- a free-standing (101) film of 5 cation layers cut from tetragonal (P42/nmc) Hf0.5Zr0.5O2, indexed on a 3.6 × 3.6 × 5.2 Å cell, Hf and Zr in alternate planes, with 4 × (O replaced by NH) on each face per 45 Å² cell: LDA on r2SCAN+rVV10 geometries (remark: not checked against measurements; the bare film is only metastable) reaction energy ΔE per replacement of O with NH on the pristine film, consuming NH3 and releasing H2O (negative if favourable) 0.980 eV
- free-standing (010) slab of polar orthorhombic (Pca21) HfO2 with 6 cation layers, polar axis: c, surface substitution: O by NH, 1 per face, cell area: 26 Å²: r2SCAN on r2SCAN+rVV10 geometries (remark: not checked against measurements; the bare film is only metastable) reaction energy ΔE per replacement of O with NH on the pristine film, consuming NH3 and releasing H2O (negative if favourable) 1.107 eV